First-principles data

Neutral Ti_Si in TiSiO4 (titanium orthosilicate) (Cmmm) (24-atom simulation cell, with respect to the elemental phases) was studied in r²SCAN (remark: doubtful: it includes the strain energy of another functional's geometry), where its E_form equals -1.15 eV. ZrGa2-type TiAl2(010) surface (d_slab = 18.2 Å) was studied in r²SCAN, where its average DOS within approximately ±0.2 eV of the Fermi level equals 0.437 states/eV per atom. Within PBEsol, the (0001) surface of 4H diamond (C) (P63/mmc) (8.3 Å film, hydrogen-capped) is found to have a valence band maximum below the vacuum level of 3.57 eV. GaAlO3(10-11) surface (R-3) (d_slab = 16.1 Å) was studied in SevenNet-l3i5 (machine-learned potential), where its surface energy σ equals 1.61 J/m^2. Neutral Mo_W (site 2 of 2) in W3MoS8 (P-6m2) (periodic cell with 36 atoms) was studied in rVV10, where its mean outward relaxation of the nearest neighbours around the defect equals 0.001 Å and its greatest distance moved by any host atom equals 0.005 Å. The (101) surface of MnSn2 (manganese distannide) (I4/mcm) (d_slab = 4.1 Å) was studied in PBE (remark: doubtful: it includes the strain energy of another functional's geometry), where its surface energy σ equals 0.59 J/m^2. An ultrathin sheet of Ta3CrTe4Se4 was studied in HSE06 (remark: not the ground state; doubtful: this k-mesh is coarse for a metal), where its vacuum work function equals 5.02 eV. Within PBE, CdZn4S4Se(11-20) surface (R3m) (d_slab = 7.9 Å) is found to have an electron affinity of 3.90 eV. VMoNi4(100) surface (C2/m) (d_slab = 6.3 Å) was studied in PBE, where its surface energy σ equals 2.24 J/m^2. Within SCAN, HfZrSi2O8 (I-4m2) is found to have a cell volume per atom of 10.7 Å³/atom. Mn_Si in Ge2Si (Cm) (1-in-10 replacement) was studied in PBEsol, where its cell parameter a equals 6.877 Å, its b equals 11.86 Å, its cell parameter along the c axis equals 3.984 Å, its average nearest-neighbor distance at the 4-coordinate dopant site equals 2.402 Å and its change in cell volume per atom equals 0.129 %. A sheet of HfS2 (P63/mmc) (1 layer) was studied in rev-vdW-DF2, where its electron affinity equals 6.00 eV.